Computed values

crystal, case, theory, remark, binding energy (positive if bound) relative to interstitial F 7.1 Å into the Ge (Fermi level at the VBM of Ge) [eV], binding energy (positive if bound) relative to interstitial F 7.1 Å into the Ge (Fermi level at mid-gap of Ge) [eV], binding energy (positive if bound) relative to interstitial F 7.1 Å into the Ge (Fermi level at the CBM of Ge) [eV]
near-interface Ge DB (three Ge back bonds) with extra F in SiO2/Ge(001), 0.7 Å into the Ge from interface 1, DFT-HSE06, "one site in one model; the site was built around H, so may be tight; a lower structure may be missing; not checked against measurements", 1.93, 1.60, 0.93